## Ca₃Mn₂Si₄O₁₄ (space group C2/c)
r²SCAN+U results
elastic constant C44: 16.6 GPa
elastic constant C55: 63.8 GPa
elastic constant C66: 36.4 GPa
elastic constant C15: 0.7 GPa
elastic constant C25: 17.8 GPa
elastic constant C35: 5.5 GPa

## Sc₇CBr₁₂ (space group R3)
r²SCAN+rVV10 results
elastic constant C11: 63.2 GPa
elastic constant C12: 16.8 GPa
elastic constant C13: 16.0 GPa
elastic constant C33: 70.6 GPa
elastic constant C44: 23.4 GPa
elastic constant C14: 0.2 GPa

## C₁₁H₁₂Cl₂ (space group P-1)
r²SCAN+rVV10 results
elastic constant C11: 20.0 GPa
elastic constant C12: 8.5 GPa
elastic constant C13: 5.9 GPa
elastic constant C22: 21.4 GPa
elastic constant C23: 4.4 GPa
elastic constant C33: 19.8 GPa

## EuPS₃ (space group P2₁/c)
DFT (r2SCAN) results
elastic constant C44: 27.5 GPa
elastic constant C55: 24.1 GPa
elastic constant C66: 19.6 GPa
elastic constant C15: -1.8 GPa
elastic constant C25: -0.1 GPa
elastic constant C35: -0.5 GPa

## La6NiBi2 (space group P-62m)
r²SCAN+rVV10 results
elastic constant C11: 73.1 GPa
elastic constant C12: 35.1 GPa
elastic constant C13: 32.3 GPa
elastic constant C33: 61.2 GPa
elastic constant C44: 25.3 GPa

## La6SnAs2Se3 (space group C2/m)
r²SCAN+rVV10 results
elastic constant C44: 68.9 GPa
elastic constant C55: 31.1 GPa
elastic constant C66: 28.0 GPa
elastic constant C15: 20.0 GPa
elastic constant C25: -9.5 GPa
elastic constant C35: -7.3 GPa

## C12H12O2 (space group P21/c)
r²SCAN+rVV10 results
elastic constant C44: 13.8 GPa
elastic constant C55: 5.8 GPa
elastic constant C66: 7.1 GPa
elastic constant C15: 4.5 GPa
elastic constant C25: -2.3 GPa
elastic constant C35: 1.2 GPa

## V₅Mn₄Fe (space group P4/mmm)
DFT (r2SCAN) results
elastic constant C11: 198 GPa
elastic constant C12: 40.9 GPa
elastic constant C13: 45.3 GPa
elastic constant C33: 208 GPa
elastic constant C44: 86.6 GPa
elastic constant C66: 85.3 GPa

## Sc₃AlO (space group Cmcm)
DFT (r2SCAN) results
elastic constant C11: 201 GPa
elastic constant C12: 52.6 GPa
elastic constant C13: 59.9 GPa
elastic constant C22: 174 GPa
elastic constant C23: 67.5 GPa
elastic constant C33: 196 GPa

## Na₂Cd₂TeO₆ (space group C2/m)
DFT (r2SCAN) results
elastic constant C11: 183 GPa
elastic constant C12: 85.6 GPa
elastic constant C13: 27.4 GPa
elastic constant C22: 195 GPa
elastic constant C23: 13.7 GPa
elastic constant C33: 81.1 GPa

## Sc₄PdCu₂Al (space group R-3m)
DFT (r2SCAN) results
elastic constant C11: 154 GPa
elastic constant C12: 77.4 GPa
elastic constant C13: 59.0 GPa
elastic constant C33: 170 GPa
elastic constant C44: 41.0 GPa
elastic constant C14: -13.1 GPa

## SrNiSi2O6 (space group C2/c)
r²SCAN+U results
elastic constant C11: 208 GPa
elastic constant C12: 93.3 GPa
elastic constant C13: 75.1 GPa
elastic constant C22: 195 GPa
elastic constant C23: 75.5 GPa
elastic constant C33: 275 GPa

## Rb₄Mg₃H₁₀ (space group Cmce)
DFT (r2SCAN) results
elastic constant C44: 17.5 GPa
elastic constant C55: 15.9 GPa
elastic constant C66: 13.9 GPa

## Sr₂Au₅Al₅ (space group Amm2)
DFT (r2SCAN) results
elastic constant C44: 38.5 GPa
elastic constant C55: 47.5 GPa
elastic constant C66: 38.1 GPa

## TiNb₂B₂ (space group P4/mbm)
DFT (r2SCAN) results
elastic constant C11: 445 GPa
elastic constant C12: 101 GPa
elastic constant C13: 138 GPa
elastic constant C33: 405 GPa
elastic constant C44: 178 GPa
elastic constant C66: 141 GPa

## MgZr₃PdPt₂In₂ (space group Amm2)
DFT (r2SCAN) results
elastic constant C11: 153 GPa
elastic constant C12: 110 GPa
elastic constant C13: 125 GPa
elastic constant C22: 210 GPa
elastic constant C23: 88.0 GPa
elastic constant C33: 219 GPa

## scandium(III) selenide (space group C2/c)
DFT (r2SCAN) results
elastic constant C44: 47.6 GPa
elastic constant C55: 40.2 GPa
elastic constant C66: 33.0 GPa
elastic constant C15: -4.7 GPa
elastic constant C25: 11.4 GPa
elastic constant C35: 0.5 GPa

## 1H-CaAlSi (space group P-6m2)
DFT (r2SCAN) results
elastic constant C11: 158 GPa
elastic constant C12: 65.3 GPa
elastic constant C13: 17.5 GPa
elastic constant C33: 80.7 GPa
elastic constant C44: 38.6 GPa

## Ag₂BiSnTe₄ (space group P2/m)
r²SCAN+rVV10 results
elastic constant C46: 7.9 GPa

## YCo₂Ga₅ (space group Immm)
DFT (r2SCAN) results
elastic constant C11: 167 GPa
elastic constant C12: 84.5 GPa
elastic constant C13: 51.4 GPa
elastic constant C22: 171 GPa
elastic constant C23: 97.4 GPa
elastic constant C33: 160 GPa

## NaLuP₂S₆ (space group P-1)
DFT (r2SCAN) results
elastic constant C45: 0.8 GPa
elastic constant C46: -0.8 GPa
elastic constant C56: -3.2 GPa

## Pb₃Zr₂TiO₉ (space group Cm)
DFT (r2SCAN) results
elastic constant C44: 58.7 GPa
elastic constant C55: 58.7 GPa
elastic constant C66: 61.9 GPa
elastic constant C15: 28.4 GPa
elastic constant C25: 8.6 GPa
elastic constant C35: 6.4 GPa

## Ba2AgIn (space group P21/m)
DFT (r2SCAN) results
elastic constant C46: -0.3 GPa

## Ca₂Ir₄CuGe₃ (space group P-4m2)
DFT (r2SCAN) results
elastic constant C11: 214 GPa
elastic constant C12: 101 GPa
elastic constant C13: 131 GPa
elastic constant C33: 221 GPa
elastic constant C44: 46.4 GPa
elastic constant C66: 64.6 GPa

## SrVMnP₂ (space group I-4m2)
DFT (r2SCAN) results
elastic constant C11: 132 GPa
elastic constant C12: 32.6 GPa
elastic constant C13: 38.6 GPa
elastic constant C33: 93.6 GPa
elastic constant C44: 27.4 GPa
elastic constant C66: 52.6 GPa

## C₃₈H₂₄Co₂N₆O₁₀ (space group P-1)
r²SCAN+rVV10 results
elastic constant C11: 19.1 GPa
elastic constant C12: 14.7 GPa
elastic constant C13: 28.2 GPa
elastic constant C22: 59.7 GPa
elastic constant C23: 38.4 GPa
elastic constant C33: 126 GPa

## Gd₂Cu₂O₂SeS (space group P4mm)
DFT (r2SCAN) results
elastic constant C11: 193 GPa
elastic constant C12: 51.7 GPa
elastic constant C13: 60.5 GPa
elastic constant C33: 121 GPa
elastic constant C44: 30.4 GPa
elastic constant C66: 48.4 GPa

## C₁₂H₉FN₂O (space group Cc)
r²SCAN+rVV10 results
elastic constant C46: 5.3 GPa

## CuMnV₄O₁₂ (space group C2)
r²SCAN+U results
elastic constant C46: -5.4 GPa

## KYSiS₄ (space group P2₁)
DFT (r2SCAN) results
elastic constant C44: 9.0 GPa
elastic constant C55: 12.6 GPa
elastic constant C66: 18.7 GPa
elastic constant C15: -8.8 GPa
elastic constant C25: 0.0 GPa
elastic constant C35: -1.0 GPa

## ZrW2O8 (space group C2/m)
r²SCAN+rVV10 results
elastic constant C46: -12.9 GPa

## manganese aluminum germanide (space group Cm)
DFT (r2SCAN) results
elastic constant C11: 189 GPa
elastic constant C12: 58.4 GPa
elastic constant C13: 5.7 GPa
elastic constant C22: 150 GPa
elastic constant C23: 75.3 GPa
elastic constant C33: 138 GPa